Calculated properties

| crystal | symmetry | system | theory | remark | result | measured |
|---|---|---|---|---|---|---|
| InGaAs2 | P3m1 | (11-20) surface, 6.2 Å film | DFT (r2SCAN) | - | E_surf 0.55 J m⁻² | - |
| ZnTe | P6422 | (10-10) surface, 6.2 Å film | DFT (PBE) | - | ionization energy 4.70 eV | ZnTe (F-43m): ionisation energy = 5.79 eV |
| ordered TiNCl₀.₇₅Br₀.₂₅ | Fmm2 | ultrathin sheet, 1L | PBE+D3(BJ) | doubtful | ionization energy 6.52 eV | - |
| BLiO₄Si | I4̄ | Sn_B defect, on 1 of 5 sublattice sites | DFT (PBEsol) | - | net μ_spin per cell 1 Bohr magnetons; highest spin moment of any atom 0.110 Bohr magnetons | - |
| (112̄0)-oriented CaF₆Sr₂ surface | P3̄m1 | 5.9-Å-thick slab | DFT (PBEsol) | - | ionization energy 6.26 eV | - |
| HfO₂ | P3̄m1 | - | LDA (VWN) | - | calculated electronic band gap 4.35 eV | HfO2 (phase not stated): band gap = 5.8 eV (approximate value) |
| MoS₄Se₂W₂ | Cm | - | PET-OMat-S+D3(BJ) (machine-learned potential) | without LO-TO splitting | highest Γ-point phonon frequency 425 cm⁻¹ | - |
| HfSe₆VZr | P3m1 | ultrathin sheet, 1L | SevenNet-l3i5 (machine-learned potential) | doubtful: it includes the strain energy of another functional's geometry | formation energy -0.86 eV per atom | - |
| ordered W₀.₅Mo₀.₅STe | P3m1 | V_W (q = 0) defect, relative to the pure elements, supercell of 24 atoms | PET-OMat-S (machine-learned potential) | doubtful: it includes the strain energy of another functional's geometry | E_f 2.88 eV | - |
| MgO₄S | Cmcm | - | HSE06@PBE | - | calculated maximum gap around the Fermi energy 7.904 eV; calculated E_LUMO − E_HOMO 7.904 eV | - |
| O₅Ta₂ | Pmmn | - | DFT (PBE) | - | calculated electronic band gap 2.26 eV | O5Ta2 (phase not stated): band gap = 4.0 eV |
| (010)-oriented ordered In₀.₂₅Al₀.₇₅N surface | Cm | 4.8-Å-thick slab | DFT-LDA | - | ionization energy 5.51 eV | - |